Computed values

NbPtSi (F-43m) by r2SCAN (remark: doubtful: it includes the strain energy of another functional's geometry) -> E$_f$ -0.44 eV/atom